DFT results

amorphous SiO2 surface with an OH density of 4.1 nm⁻², reaction RuCpEt(CO)2 → Ru(C5H5)Et(CO)* + CO (RuCpEt(CO)2 = dicarbonyl(cyclopentadienyl)(ethyl)ruthenium) at a full inhibitor layer of (dimethylamino)trimethylsilane (bound by SiMe3(NMe2) + H* → SiC3H9* + C2H7N; 2.8 per nm²), 1.45 nm² cell | ωB97M-V//r²SCAN+rVV10 (remark: not checked against measurements; from a constrained structure, not a true saddle; one patch of a glass that a learned potential made; the slab has a lower form) | energy of the transition state with respect to the separated reactants: 3.64 eV | surface reaction barrier starting from the adsorbed state: 4.35 eV | increase in TS energy caused by the inhibitor, relative to the uninhibited surface, each at its best site: 2.53 eV
hydroxylated (-111) surface of monoclinic ZrO2, with 4.5 bridging OH groups per nm², reaction MoCl5 → MoCl4* + Cl* at a full inhibitor layer of bis(dimethylamino)dimethylsilane (bound by SiMe2(NMe2)2 + H* → SiC4H12N* + C2H7N; 2.3 per nm²), 1.33 nm² cell | r²SCAN+rVV10 (remark: not checked against measurements; from a constrained structure, not a true saddle; the reference layer relaxed to a lower form) | energy of the transition state with respect to the separated reactants: 3.19 eV | surface reaction barrier starting from the adsorbed state: 3.63 eV | increase in TS energy caused by the inhibitor, relative to the uninhibited surface, each at its best site: 6.13 eV
amorphous Si3N4 with 4.3 NH2 and 4.3 NH per nm², reaction [C5H7O2]* + Mo(PhEt)2 → [C5H7O2]Mo(PhEt)* + PhEt (Mo(PhEt)2 = bis(ethylbenzene)molybdenum) at a full inhibitor layer of acetylacetone (enol) (bound by Hacac + NH2* → C5H7O2* + NH3; 3.4 per nm²), 1.16 nm² cell | optB88-vdW//r²SCAN+rVV10 (remark: not checked against measurements; from a constrained structure, not a true saddle; its edge-sharing tetrahedra may be unusually reactive; one patch of a glass that a learned potential made; the products lie above the transition state; the slab has a lower form) | energy of the transition state with respect to the separated reactants: 0.65 eV
amorphous Al2O3 surface with an OH density of 7.2 nm⁻², reaction O-H* + MoCp2H2 → O-MoH2(C5H5)* + CpH (MoCp2H2 = bis(cyclopentadienyl)dihydridomolybdenum) at a full inhibitor layer of bis(dimethylamino)dimethylsilane (bound by SiMe2(NMe2)2 + H* → SiC4H12N* + C2H7N; 1.8 per nm²), 1.11 nm² cell | HSE06-D3(BJ)//r²SCAN+rVV10 (remark: not checked against measurements; one patch of a glass that a learned potential made; the slab has a lower form) | energy of the transition state with respect to the separated reactants: 2.05 eV | surface reaction barrier starting from the adsorbed state: 2.69 eV | increase in TS energy caused by the inhibitor, relative to the uninhibited surface, each at its best site: 1.40 eV | ΔE_rxn (separated reactants → adsorbed products): 1.28 eV | overall reaction energy, separated reactants to separated products: 1.32 eV